formula	space group	theory	result
monoclinic PuLaNBr3	C2/m, no. 12	r²SCAN+rVV10	absolute value of the spin moment μS at the Pu site (SOC included) 4.00 μ_B
monoclinic NpSe2S	P2_1/m, no. 11	r²SCAN+rVV10	absolute value of the spin moment μS at the Np site (SOC included) 2.84 μ_B
MnIr5	Cm	r2SCAN meta-GGA	absolute value of the spin moment μS at the Mn site (SOC included) 3.59 μ_B
Hf2Cu3	I4/mmm	r2SCAN meta-GGA	absolute value of the spin moment μS at the Hf site (SOC included) 0.18 μ_B
monoclinic U2YRb3S6	C2/m, no. 12	r²SCAN+rVV10	absolute value of the spin moment μS at the U site (SOC included) 2.43 μ_B; spin contribution to the total magnetic moment with SOC 5.77 μB per formula unit
monoclinic PuBiBa2O6	C2/m, no. 12	r²SCAN+U	absolute value of the spin moment μS at the Pu site (SOC included) 2.66 μ_B
tetragonal PtFeV2	P4/mmm, no. 123	r2SCAN meta-GGA	absolute value of the spin moment μS at the V site (SOC included) 1.48 μ_B; absolute value of the spin moment μS at the Fe site (SOC included) 2.64 μ_B; spin contribution to the total magnetic moment with SOC 0.87 μB per formula unit
RbCuCrTe2S	P21/m	r²SCAN+rVV10	absolute value of the spin moment μS at the Cr site (SOC included) 2.79 μ_B; spin contribution to the total magnetic moment with SOC 2.74 μB per formula unit
monoclinic NaPuO5As	C2/c, no. 15	r2SCAN meta-GGA	absolute value of the spin moment μS at the Pu site (SOC included) 3.31 μ_B; spin contribution to the total magnetic moment with SOC 3.85 μB per formula unit
rhombohedral VTl3Na3Br8	R-3m, no. 166	r²SCAN+U+rVV10	absolute value of the spin moment μS at the V site (SOC included) 2.62 μ_B; spin contribution to the total magnetic moment with SOC 3.00 μB per formula unit
trigonal MnBiNaCl6	P-31c, no. 163	r²SCAN+U+rVV10	absolute value of the spin moment μS at the Mn site (SOC included) 4.50 μ_B
monoclinic CoFeSb6	C2/m, no. 12	r2SCAN meta-GGA	absolute value of the spin moment μS at the Fe site (SOC included) 1.52 μ_B
monoclinic VTl3Cl7	Cm, no. 8	r²SCAN+U+rVV10	absolute value of the spin moment μS at the V site (SOC included) 1.08 μ_B; spin contribution to the total magnetic moment with SOC 1.00 μB per formula unit
orthorhombic IrNi	Pnma, no. 62	r2SCAN meta-GGA	absolute value of the spin moment μS at the Ni site (SOC included) 0.21 μ_B; absolute value of the spin moment μS at the Ir site (SOC included) 0.10 μ_B; spin contribution to the total magnetic moment with SOC 0.29 μB per formula unit
monoclinic Ta2CrO6	C2/m, no. 12	r²SCAN+U	absolute value of the spin moment μS at the Cr site (SOC included) 3.12 μ_B
Hf2FeCo3	R-3m	r2SCAN meta-GGA	absolute value of the spin moment μS at the Hf site (SOC included) 0.33 μ_B; absolute value of the spin moment μS at the Fe site (SOC included) 2.55 μ_B; absolute value of the spin moment μS at the Co site (SOC included) 1.38 μ_B; spin contribution to the total magnetic moment with SOC 5.10 μB per formula unit
tetragonal AgPdTiHf	P4mm, no. 99	r2SCAN meta-GGA	absolute value of the spin moment μS at the Ti site (SOC included) 0.45 μ_B
monoclinic PtCuSr3O6	C2/c, no. 15	r2SCAN meta-GGA	absolute value of the spin moment μS at the Cu site (SOC included) 0.62 μ_B
tetragonal NpNaRbO4	I4mm, no. 107	r2SCAN meta-GGA	absolute value of the spin moment μS at the Np site (SOC included) 0.86 μ_B
NpFe2Ge2	C2/m	r2SCAN meta-GGA	absolute value of the spin moment μS at the Np site (SOC included) 3.55 μ_B; absolute value of the spin moment μS at the Fe site (SOC included) 2.68 μ_B
monoclinic HfNpSr2S6	P2_1/c, no. 14	r2SCAN meta-GGA	absolute value of the spin moment μS at the Np site (SOC included) 2.76 μ_B
monoclinic V2PaK3Se6	C2/m, no. 12	r²SCAN+rVV10	absolute value of the spin moment μS at the V site (SOC included) 2.41 μ_B
KTl2V3F12	R-3m	r²SCAN+U	absolute value of the spin moment μS at the V site (SOC included) 1.51 μ_B; spin contribution to the total magnetic moment with SOC 6.00 μB per formula unit
monoclinic CrI2 (chromous iodide)	C2/m, no. 12	r²SCAN+U+rVV10	absolute value of the spin moment μS at the Cr site (SOC included) 3.74 μ_B
tetragonal Cu3Tl4F10	I4/mmm, no. 139	r²SCAN+U	absolute value of the spin moment μS at the Cu site (SOC included) 0.80 μ_B
trigonal RhAgIO6	P-31c, no. 163	r2SCAN meta-GGA	absolute value of the spin moment μS at the Ag site (SOC included) 0.21 μ_B; absolute value of the spin moment μS at the Rh site (SOC included) 0.32 μ_B; spin contribution to the total magnetic moment with SOC 0.98 μB per formula unit
triclinic VPbTl2Cl6	P-1, no. 2	r²SCAN+U+rVV10	absolute value of the spin moment μS at the V site (SOC included) 2.47 μ_B
tetragonal CuPt3Ni12	P4/mmm, no. 123	r2SCAN meta-GGA	absolute value of the spin moment μS at the Pt site (SOC included) 0.38 μ_B; spin contribution to the total magnetic moment with SOC 10.67 μB per formula unit
tetragonal PtVZr2N	P4/mmm, no. 123	r2SCAN meta-GGA	absolute value of the spin moment μS at the V site (SOC included) 1.44 μ_B
tetragonal PtRh2Fe	I-4m2, no. 119	r2SCAN meta-GGA	absolute value of the spin moment μS at the Fe site (SOC included) 3.38 μ_B; absolute value of the spin moment μS at the Rh site (SOC included) 0.40 μ_B; absolute value of the spin moment μS at the Pt site (SOC included) 0.23 μ_B; spin contribution to the total magnetic moment with SOC 4.24 μB per formula unit
rhombohedral NpBi3K3S8	R-3m, no. 166	r²SCAN+rVV10	absolute value of the spin moment μS at the Np site (SOC included) 2.79 μ_B
monoclinic NpNiBaO6	C2, no. 5	r²SCAN+U	absolute value of the spin moment μS at the Ni site (SOC included) 0.99 μ_B